Calculated properties

At the r2SCAN meta-GGA level, Pd3Pt4Cu (C2/m) shows a D(EF) with spin-orbit interaction of 1.26 per eV per atom.

According to r2SCAN meta-GGA, MgZrPt (No. 62) has a D(EF) with spin-orbit interaction of 0.63 per eV per atom and an E_coh (SOC) of 4.97 eV per atom.

According to r2SCAN meta-GGA, TiPt9Cu2 (No. 123) has a D(EF) with spin-orbit interaction of 0.99 per eV per atom and an E_coh (SOC) of 5.29 eV per atom.

According to r2SCAN meta-GGA, Ba3Au8Zn3 (C2/m) has a D(EF) with spin-orbit interaction of 0.34 per eV per atom.

According to r2SCAN meta-GGA, Sc10Sn3Te3 (P-62m) has a D(EF) with spin-orbit interaction of 0.53 per eV per atom.

At the r2SCAN meta-GGA level, Pt2Cu5B (Pbam) shows a D(EF) with spin-orbit interaction of 0.32 per eV per atom and an E_coh (SOC) of 4.56 eV per atom.

At the r2SCAN meta-GGA level, CrHfN (No. 129) shows a D(EF) with spin-orbit interaction of 0.45 per eV per atom and an E_coh (SOC) of 5.97 eV per atom.

At the r2SCAN meta-GGA level, La5IrAg2 (Pbam) shows a D(EF) with spin-orbit interaction of 1.03 per eV per atom.

According to r2SCAN meta-GGA, Sc6GeTe3S2 (No. 12) has a D(EF) with spin-orbit interaction of 0.49 per eV per atom.

According to r2SCAN meta-GGA, La4NiIr2 (No. 12) has a D(EF) with spin-orbit interaction of 0.82 per eV per atom and an E_coh (SOC) of 5.25 eV per atom.

According to r2SCAN meta-GGA, MgAu5Bi (P4/mmm) has a D(EF) with spin-orbit interaction of 0.27 per eV per atom.

According to r2SCAN+rVV10, La4CuAu2Sb8 (No. 121) has a D(EF) with spin-orbit interaction of 0.36 per eV per atom.